We ran r2SCAN+rVV10 on a surface N atom (bonded to 2 Si, and to Si of the adsorbate; 0.2 Å below the adsorbate-free surface's top heavy atom) beside reacted SiH2(NEt2)2 (split into C8H21N2Si (on N and Si) and H (on Si)) on clean (0001) surface of β-Si3N4 (surface concentration Γ = 0.67 nm⁻²) (remark: the surface is metastable, as it has a lower form; other products may be lower) and found that its length of the N–Si bond is 1.76 angstrom and its r(N_surf–Si_ads) is 1.71 angstrom.